In the lab, AuSn (P63/mmc) shows a formation enthalpy of -0.1578 eV/atom (Δ, 273 K). When delta-AuSn is calculated with DFT (PBEsol), the ΔEf is -0.21 eV atom⁻¹.
We ran DFT (PBEsol) on ordered In₀.₂Ga₀.₄Al₀.₄As in Imm2 and found that its ΔEf is -0.33 eV atom⁻¹.
We ran DFT-LDA on Pd₄AuCuSn₂ in Amm2 and found that its ΔEf is -0.39 eV atom⁻¹.
We ran DFT (PBEsol) on BaPd in R-3m and found that its ΔEf is -0.45 eV atom⁻¹.
We ran HSE06 hybrid DFT on MgBe2Sb2 in P-3m1 (remark: doubtful: it includes the strain energy of another functional's geometry) and found that its ΔEf is -0.04 eV atom⁻¹.
When Ba₂FeLi in R3m is calculated with PET-OMat-S (machine-learned potential) (remark: not the ground state), the ΔEf is 0.41 eV atom⁻¹.
When InAlBP₃ in Cm is calculated with AM05 (remark: doubtful: it includes the strain energy of another functional's geometry), the ΔEf is -0.20 eV atom⁻¹.
When Li₂MgGeSe₄ in I-4 is calculated with PET-OMat-S+D3(BJ) (machine-learned potential), the ΔEf is -0.91 eV atom⁻¹.
We ran r²SCAN+rVV10 on Zr₃RuAl₃Sn₂ in P-62m (remark: doubtful: it includes the strain energy of another functional's geometry) and found that its ΔEf is -0.57 eV atom⁻¹.
When ordered Ga₂Sb₀.₅P₀.₅Bi in I-4 is calculated with HSE06 hybrid DFT, the ΔEf is -0.17 eV atom⁻¹.
We ran r²SCAN+SOC on Ba₂GaSi₃ in Pmm2 and found that its ΔEf is -0.48 eV atom⁻¹.
We ran HSE06 hybrid DFT on Ga7NP6 in I-4m2 (remark: doubtful: it includes the strain energy of another functional's geometry) and found that its ΔEf is -0.42 eV atom⁻¹.
We ran r2SCAN meta-GGA on CaPdZnGe in R3m and found that its ΔEf is -0.55 eV atom⁻¹.
When Y2PtSi in Amm2 is calculated with mBEEF, the ΔEf is -1.12 eV atom⁻¹.
When MgZr₃Zn₂NiAl₂ in Amm2 is calculated with DFT (PBEsol), the ΔEf is -0.44 eV atom⁻¹.
When Zr₄N₃O in Cmmm is calculated with r2SCAN meta-GGA, the ΔEf is -2.12 eV atom⁻¹.
We ran DFT (PBEsol) on Co₂Al₂Si in P-3m1 and found that its ΔEf is -0.59 eV atom⁻¹.
We ran BLYP on VPd₂Ag in P4/mmm and found that its ΔEf is -0.18 eV atom⁻¹.
When Fe₈Co₂AlSn in I4/mmm is calculated with r²SCAN+rVV10 (remark: doubtful: it includes the strain energy of another functional's geometry), the ΔEf is -0.02 eV atom⁻¹.
We ran r2SCAN meta-GGA on ordered In₀.₄Al₀.₆P₀.₈Sb₀.₂ in R3m and found that its ΔEf is -0.45 eV atom⁻¹.
When NiPdGaAl in F-43m is calculated with r2SCAN meta-GGA, the ΔEf is -0.58 eV atom⁻¹.
We ran r2SCAN meta-GGA on ZrTa₃Ge₄Te₄ in I4mm (remark: doubtful: it includes the strain energy of another functional's geometry) and found that its ΔEf is -0.41 eV atom⁻¹.
We ran DFT-LDA on MgScCo₄ in F-43m (remark: doubtful: it includes the strain energy of another functional's geometry) and found that its ΔEf is -0.21 eV atom⁻¹.
We ran HSE06 hybrid DFT on Hf3MoZr2C2N4 in Amm2 and found that its ΔEf is -1.33 eV atom⁻¹.